Simulation summary

r2SCAN+rVV10 run on tetragonal (P42/nmc) ZrO2 doped with 6.25 at.% Sn (cation basis), polar-phase (111) in-plane lattice, ε_∥ = -2%, this phase in its lowest-energy epitaxial orientation, single quasirandom Zr30Sn2O64 supercell finished: average Bader charge of Sn = 2.59 e, average Bader charge of Zr = 2.69 e, average Bader charge of O = -1.34 e
r2SCAN+rVV10 run on non-polar orthorhombic (Pbcn) Hf0.5Zr0.5O2 with Sn on 6.25% of the cation sites, clamped to the polar phase's (001) plane at 0% biaxial strain, in its own lowest orientation, one quasi-random Hf15Zr15Sn2O64 cell finished: average Bader charge of Sn = 2.61 e, average Bader charge of Hf = 2.74 e, average Bader charge of Zr = 2.71 e, average Bader charge of O = -1.36 e